With r2SCAN, we obtain for BaZn2O3 (space group Immm) an optical permittivity ε$_{opt}$ of 4.37, a minimum optical phonon frequency at q = 0 of 91 1/cm and a top of the phonon spectrum at Γ with the LO–TO correction applied of 607 1/cm.
With HSE06, on the structure from r²SCAN+U, we obtain for CuB₄O₇ (space group #63) an optical permittivity ε$_{opt}$ of 3.23.
Calculations on N-niobium(V) oxide with r²SCANh yield an optical permittivity ε$_{opt}$ of 4.59, a minimum optical phonon frequency at q = 0 of -103 1/cm and a top of the phonon spectrum at Γ with the LO–TO correction applied of 1038 1/cm.
Calculations on chalcopyrite SnMgAs$_2$ with r²SCANh yield an optical permittivity ε$_{opt}$ of 9.04, a minimum optical phonon frequency at q = 0 of 69 1/cm and a top of the phonon spectrum at Γ with the LO–TO correction applied of 309 1/cm.
With r²SCAN0, we obtain for Ba2LaTaO6 (space group C2/m) an optical permittivity ε$_{opt}$ of 3.90, a minimum optical phonon frequency at q = 0 of 62 1/cm and a top of the phonon spectrum at Γ with the LO–TO correction applied of 815 1/cm.
With r²SCANh, we obtain for alpha-zinc orthovanadate an optical permittivity ε$_{opt}$ of 4.30, a minimum optical phonon frequency at q = 0 of 100 1/cm and a top of the phonon spectrum at Γ with the LO–TO correction applied of 953 1/cm.
With HSEsol, we obtain for BaYAgSe3 (space group Cmcm) an optical permittivity ε$_{opt}$ of 6.47, a minimum optical phonon frequency at q = 0 of 47 1/cm and a top of the phonon spectrum at Γ with the LO–TO correction applied of 218 1/cm.
Calculations on pyrochlore Pt$_2$Y$_2$O$_7$ with HSE06 yield an optical permittivity ε$_{opt}$ of 5.61, a minimum optical phonon frequency at q = 0 of 103 1/cm and a top of the phonon spectrum at Γ with the LO–TO correction applied of 729 1/cm.
Calculations on yavapaiite-type BaGeP$_2$O$_8$ with r²SCAN0 yield an optical permittivity ε$_{opt}$ of 2.65, a minimum optical phonon frequency at q = 0 of 80 1/cm and a top of the phonon spectrum at Γ with the LO–TO correction applied of 1271 1/cm.
Calculations on monoclinic magnesium pyrovanadate (Mg$_2$V$_2$O$_7$) (space group C2/c, monoclinic) with HSE06 yield an optical permittivity ε$_{opt}$ of 3.14, a minimum optical phonon frequency at q = 0 of 78 1/cm and a top of the phonon spectrum at Γ with the LO–TO correction applied of 1059 1/cm.
Calculations on tetragonal SnBeCu$_2$Te$_4$ (space group I$\bar{4}$, tetragonal) with r2SCAN yield an optical permittivity ε$_{opt}$ of 13.18.
Calculations on MgGaF5 (space group P-1) with r²SCAN0 yield an optical permittivity ε$_{opt}$ of 1.95, a minimum optical phonon frequency at q = 0 of -162 1/cm and a top of the phonon spectrum at Γ with the LO–TO correction applied of 765 1/cm.